Calculated properties

amorphous InGaZnO4 of low density (5.24 g/cm³), O atom (bonded to 1 In and 2 Ga; 3.34 Å from the defect) at interstitial H (charge +1; as a hydroxyl; nearest metals Ga at 2.5 Å, Ga at 2.6 Å, Zn at 2.6 Å, In at 2.7 Å and Ga at 2.9 Å) by r2SCAN (remark: such values missed their lab check; a learned potential made the glass) -> ¹⁷O C_Q 4.51 MHz, electric-field-gradient (EFG) asymmetry η 0.84
In-Ga-Zn oxide (amorphous, 2:1:1 metal atomic ratio), O atom (bonded to 2 In, 1 Ga and 1 Zn; 3.87 Å from the defect) at an O vacancy holding one H (charge -1; as H on metal; the missing O was bonded to 2 In and 1 Ga; nearest metals Ga at 1.5 Å, In at 1.7 Å, In at 2.3 Å, Ga at 3.8 Å and In at 3.9 Å) by LAK on r²SCAN geometries (remark: such values missed their lab check; a learned potential made the glass; metals trap two of the electrons, and in HSE06 such forms are almost never as stable as charge +1) -> ¹⁷O C_Q 2.07 MHz
amorphous In-Ga-Zn oxide (In:Ga:Zn = 1:1:4), O atom (bonded to 1 Ga and 3 Zn; to 1 In, 1 Ga and 2 Zn without the defect; 2.79 Å from the defect) at an O vacancy (charge +2; the missing O was bonded to 1 In, 1 Ga and 1 Zn; nearest metals Ga at 1.9 Å, In at 2.1 Å, Zn at 2.3 Å, Zn at 3.2 Å and Zn at 3.3 Å) by r2SCAN (remark: such values missed their lab check; a learned potential made the glass; includes a lasting rearrangement of the glass) -> ¹⁷O C_Q 2.08 MHz, electric-field-gradient (EFG) asymmetry η 0.48
a-In2O3, O atom (bonded to 3 In; to 4 In without the defect; 2.65 Å from the defect) at an O vacancy holding two H (charge +2; as one H on metal and a hydroxyl; the missing O was bonded to 4 In; nearest metals In at 2.1 Å, In at 2.5 Å, In at 2.8 Å, In at 2.9 Å and In at 3.5 Å) by r2SCAN (remark: such values missed their lab check; a learned potential made the glass) -> ¹⁷O C_Q 4.86 MHz, electric-field-gradient (EFG) asymmetry η 0.51
a-InGaO (In:Ga = 1:1), O atom (bonded to 4 In at 2.10 to 2.32 Å), pristine, quenched model 4 by HSE06 on r²SCAN geometries (remark: such values missed their lab check; a learned potential made the glass; the sign means little, as η is near 1) -> ¹⁷O C_Q -1.56 MHz
In-Ga-Zn oxide (amorphous, 2:2:1 metal atomic ratio), O atom (bonded to 1 In, 1 Ga and 2 Zn at 1.88 to 2.18 Å), pristine, quenched model 5 by LAK on r²SCAN geometries (remark: such values missed their lab check; a learned potential made the glass) -> ¹⁷O C_Q 2.45 MHz
In-Ga-Zn oxide (amorphous, 4:2:3 metal atomic ratio), O atom (neighbours Zn at 1.93 Å (which has 3 O), Zn at 2.02 Å (4 O), In at 2.17 Å (4 O), In at 2.18 Å (5 O); 2.6 Å from the defect) at an O vacancy holding one H (charge +1; as H on metal; the missing O was bonded to 2 In and 1 Zn; nearest metals In at 2.0 Å, Zn at 2.1 Å, In at 2.1 Å, Ga at 3.5 Å and In at 3.5 Å) by r2SCAN (remark: such values missed their lab check; a learned potential made the glass) -> ¹⁷O C_Q -2.34 MHz, electric-field-gradient (EFG) asymmetry η 0.59
In-Ga-Zn oxide (amorphous, 1:3:6 metal atomic ratio), O atom (bonded to 1 Ga and 3 Zn; 3.95 Å from the defect) at interstitial H (charge +1; as a hydroxyl; nearest metals Zn at 2.5 Å, Zn at 2.7 Å, In at 2.7 Å, Zn at 2.7 Å and Ga at 2.8 Å) by r2SCAN (remark: such values missed their lab check; a learned potential made the glass; includes a lasting rearrangement of the glass) -> ¹⁷O C_Q -3.45 MHz, electric-field-gradient (EFG) asymmetry η 0.51
amorphous In-Ga-Zn oxide (In:Ga:Zn = 3:1:2), O atom (bonded to 4 Zn; 3.43 Å from the defect) at an O vacancy (charge 0; the missing O was bonded to 2 In and 2 Zn; nearest metals Zn at 1.7 Å, In at 2.0 Å, Zn at 2.3 Å, In at 2.5 Å and In at 3.2 Å) by LAK on r²SCAN geometries (remark: such values missed their lab check; a learned potential made the glass; it may ionize in a larger cell) -> ¹⁷O C_Q -2.38 MHz
In-Ga-Zn oxide (amorphous, 5:1:6 metal atomic ratio), O atom (bonded to 1 In and 3 Zn; 3.11 Å from the defect) at an O vacancy holding one H (charge -1; as H on metal; the missing O was bonded to 1 In, 1 Ga and 2 Zn; nearest metals Zn at 2.0 Å, In at 2.1 Å, Zn at 2.3 Å, Ga at 2.4 Å and Zn at 2.9 Å) by HSE06 on r²SCAN geometries (remark: such values missed their lab check; a learned potential made the glass; it may ionize in a larger cell; metals trap two of the electrons, and in HSE06 such forms are almost never as stable as charge +1) -> ¹⁷O C_Q 2.44 MHz
amorphous In-Zn oxide (In:Zn = 1:3), O atom (bonded to 1 In and 3 Zn; 3.82 Å from the defect) at an O vacancy holding one H (charge -1; as H on metal; the missing O was bonded to 1 In and 3 Zn; nearest metals Zn at 2.0 Å, Zn at 2.1 Å, Zn at 2.4 Å, In at 2.5 Å and Zn at 3.1 Å) by LAK on r²SCAN geometries (remark: such values missed their lab check; a learned potential made the glass; it may ionize in a larger cell; metals trap two of the electrons, and in HSE06 such forms are almost never as stable as charge +1; includes a lasting rearrangement of the glass) -> ¹⁷O C_Q 1.35 MHz